Calculated properties

r2SCAN+D3(BJ) run on MgSiP2 (space group P3m1), on the lattice of MgSiAs2 finished: near-Fermi-level density of states (DOS, window half-width ≈ 0.2 eV) = 0.109 states/eV per atom
DFT-PBE run on MnP-type NiSi (space group Pnma), (001) biaxial strain, ε = +1% finished: near-Fermi-level density of states (DOS, window half-width ≈ 0.2 eV) = 0.275 states/eV per atom, strain energy = 1.897 meV atom⁻¹, half-trace of the in-plane stress tensor (compression negative) = 2.660 GPa
DFT (LDA) run on GeSi₂C₂ (space group R3m) finished: near-Fermi-level density of states (DOS, window half-width ≈ 0.2 eV) = 0.242 states/eV per atom
DFT-PBEsol run on Mn2PdSSe2 (space group P3m1) finished: near-Fermi-level density of states (DOS, window half-width ≈ 0.2 eV) = 0.339 states/eV per atom, spin polarisation near the Fermi level = 59.49 %, highest spin magnetic moment among all atomic sites = 3.734 μB